Simulation summary

Task: estimate the MACE-MPA-0 (machine-learned potential) result for monoclinic Ba3SrCu2O6 (C2, no. 5).
Answer: Hill shear modulus 43.78 GPa, polycrystalline Young's modulus (Hill) 112.2 GPa, maximum zone-centre phonon frequency ω_max of the modelled cell 457.4 cm⁻¹, excess enthalpy over a mechanical mixture of Immm Ba2CuO3 and Immm Sr2CuO3 16.60 meV atom⁻¹, polycrystalline Poisson's ratio ν (Hill average) 0.282 and longitudinal sound velocity v_l (polycrystalline) 4.939 km/s

Q: What does SevenNet-0 (machine-learned potential) give for hexagonal LaNiPt3Ga6 (P-6m2, no. 187)?
A: The Hill shear modulus is 21.17 GPa, the polycrystalline Young's modulus (Hill) is 59.86 GPa, the stiffness matrix element C11 is 143.1 GPa, the stiffness matrix element C12 is 100.4 GPa, the stiffness matrix element C13 is 106.1 GPa and the stiffness matrix element C33 is 135.4 GPa.

Task: estimate the PET-OMat-S (machine-learned potential) result for InAl3N2As2 (P3m1).
Answer: Hill shear modulus 38.60 GPa, polycrystalline Young's modulus (Hill) 101.1 GPa, stiffness matrix element C11 128.8 GPa, stiffness matrix element C12 64.46 GPa, stiffness matrix element C13 59.28 GPa and stiffness matrix element C33 181.4 GPa

Task: estimate the r2SCAN meta-GGA result for orthorhombic Fr4Zn2Cd2Sb3As (Imm2, no. 44).
Answer: Hill shear modulus 13.72 GPa, polycrystalline Young's modulus (Hill) 34.63 GPa, maximum zone-centre phonon frequency ω_max of the modelled cell 198.6 cm⁻¹, excess enthalpy over a mechanical mixture of P-6m2 Fr2ZnCdAs2 and P-6m2 Fr2ZnCdSb2 22.59 meV atom⁻¹, polycrystalline Poisson's ratio ν (Hill average) 0.262 and longitudinal sound velocity v_l (polycrystalline) 2.663 km/s

Task: estimate the SevenNet-l3i5 (machine-learned potential) result for hexagonal Zr3NiCu2Al3 (P-62m, no. 189).
Answer: Hill shear modulus 28.74 GPa, polycrystalline Young's modulus (Hill) 79.73 GPa, stiffness matrix element C11 141.6 GPa, stiffness matrix element C12 87.92 GPa, stiffness matrix element C13 117.3 GPa and stiffness matrix element C33 156.3 GPa

Q: What does PET-MAD-S 1.6 (machine-learned potential) give for tetragonal YZn2Al2 (I4/mmm, no. 139)?
A: The Hill shear modulus is 51.25 GPa, the polycrystalline Young's modulus (Hill) is 127.7 GPa, the stiffness matrix element C11 is 151.7 GPa, the stiffness matrix element C12 is 41.20 GPa, the stiffness matrix element C13 is 61.34 GPa and the stiffness matrix element C33 is 122.1 GPa.

Task: estimate the DFT (PBEsol) result for orthorhombic BaMgY2O5 (Immm, no. 71).
Answer: Hill shear modulus 79.42 GPa, polycrystalline Young's modulus (Hill) 199.6 GPa, polycrystalline Poisson's ratio ν (Hill average) 0.257, longitudinal sound velocity v_l (polycrystalline) 6.505 km/s and polycrystalline transverse sound velocity 3.723 km/s

Q: What does PET-MAD-S 1.6 (machine-learned potential) give for monoclinic Ba4PbAt4 (C2/m, no. 12)?
A: The Hill shear modulus is 6.20 GPa, the polycrystalline Young's modulus (Hill) is 15.47 GPa, the polycrystalline Poisson's ratio ν (Hill average) is 0.248, the longitudinal sound velocity v_l (polycrystalline) is 1.818 km/s, the polycrystalline transverse sound velocity is 1.053 km/s and the elastic-constant Debye temperature T_D is 92.81 K.

Task: estimate the PET-OMat-S (machine-learned potential) result for monoclinic MnRu3Ir2 (P2/m, no. 10).
Answer: Hill shear modulus 179.2 GPa, polycrystalline Young's modulus (Hill) 426.9 GPa, maximum zone-centre phonon frequency ω_max of the modelled cell 246.2 cm⁻¹, excess enthalpy over a mechanical mixture of P2/m MnIr5 and P2/m MnRu5 -30.90 meV atom⁻¹, polycrystalline Poisson's ratio ν (Hill average) 0.191 and longitudinal sound velocity v_l (polycrystalline) 5.590 km/s

Task: estimate the DFT (PBEsol) result for tetragonal Fe2SiGe (P4/mmm, no. 123).
Answer: Hill shear modulus 81.55 GPa, polycrystalline Young's modulus (Hill) 218.9 GPa, excess enthalpy over a mechanical mixture of Pm-3m FeSi and Pm-3m FeGe 35.58 meV atom⁻¹, polycrystalline Poisson's ratio ν (Hill average) 0.342, longitudinal sound velocity v_l (polycrystalline) 6.526 km/s and polycrystalline transverse sound velocity 3.198 km/s

Task: estimate the MACE-MPA-0 (machine-learned potential) result for A15 Mo3Pt.
Answer: Hill shear modulus 74.83 GPa, polycrystalline Young's modulus (Hill) 207.5 GPa, stiffness matrix element C11 468.4 GPa, stiffness matrix element C12 223.2 GPa, stiffness matrix element C44 53.16 GPa and polycrystalline Poisson's ratio ν (Hill average) 0.387

Task: estimate the MACE-MPA-0 (machine-learned potential) result for TaNb2VC2 (P3m1).
Answer: Hill shear modulus 94.33 GPa, polycrystalline Young's modulus (Hill) 250.9 GPa, stiffness matrix element C11 422.7 GPa, stiffness matrix element C12 162.9 GPa, stiffness matrix element C13 155.2 GPa and stiffness matrix element C33 418.9 GPa